DFT results

crystal	symmetry	method	incompressibility [GPa]
BiNbO4	Cmmm	PBEsol	164
ordered Ta0.5Nb0.5N	No. 187	PBE	327
TiTaCo2	P4/mmm	PBE	205
Al2GaNi2Pt	No. 65	PET-OMat-S (machine-learned potential)	162